Calculated properties

| Formula | Case | Theory | Remark | Optical (-1 → 0) transition level above the monolayer MoS2 VBM [eV] | Relaxation energy after the vertical transition from charge -1 to 0 [eV] | Total mass-weighted displacement, 0/-1 [amu^½ Å] |
|---|---|---|---|---|---|---|
| Mo on Si's site near the interface of amorphous SiO2 on monolayer MoS2 | 3.1 Å into the amorphous SiO2 from interface 2, at a site bonded to 4 O | HSE06+D3(BJ) | one site in one model; one charge is only metastable; includes a wider rearrangement of the stack; the defect moves or rebonds away from this site; not converged with the cell's size; this method missed its lab check; includes rebonding | 0.60 | 2.29 | 9.2 |